First-principles data

Task: estimate the PBE+D3(BJ) result for Sb substituting for Se (site 2 of 3) in Ga4Se3S (space group P3m1) (1 in 12).
Answer: a 3.749 Å, c-axis lattice parameter 15.76 Å, average distance from the dopant site to its 3 nearest neighbors 2.612 Å and relative change in volume per atom 0.978 %

Q: What does DFT (r2SCAN) give for titanium at the niobium position in double perovskite Ba₂ScNbO₆ (on 1 of 4 sublattice sites)?
A: The a is 8.231 Å, the average distance from the dopant site to its 6 nearest neighbors is 1.993 Å and the relative change in volume per atom is -0.500 %.

Q: What does DFT-PBE give for trigonal Pd₆GeSi₂ (space group P3)?
A: The a is 6.628 Å and the c-axis lattice parameter is 3.501 Å.

Task: estimate the DFT-PBEsol result for a two-dimensional crystal of WMoTe₄.
Answer: a 3.494 Å, unit-cell edge length b 6.052 Å, average nearest-neighbor distance ⟨dNN⟩ 2.708 Å, thickness between the outermost atoms 3.618 Å and average nearest-neighbor distance around Te (CN = 3) 2.709 Å

Q: What does DFT-PBEsol give for palladium at the silver position in cubic SmAgCu₄ (space group F-43m) (on 1 of 4 sublattice sites) (remark: not the ground state)?
A: The a is 7.086 Å, the average distance from the dopant site to its 16 nearest neighbors is 2.955 Å and the relative change in volume per atom is -0.785 %.

Task: estimate the rVV10 result for monoclinic Ge₄SSeTe₂ (space group Pm).
Answer: a 4.591 Å, unit-cell edge length b 4.064 Å and c-axis lattice parameter 11.61 Å

Task: estimate the DFT (r2SCAN) result for carbon at the nitrogen position (site 3 of 3) in rhombohedral HfTi₄N₅ (space group R-3m) (dopant: C, 20%).
Answer: a 3.054 Å, c-axis lattice parameter 37.35 Å, average distance from the dopant site to its 6 nearest neighbors 2.141 Å and relative change in volume per atom 1.293 %

Q: What does DFT (r2SCAN) give for In6AlAs7 (space group P1)?
A: The a is 4.278 Å, the unit-cell edge length b is 9.548 Å and the c-axis lattice parameter is 10.46 Å.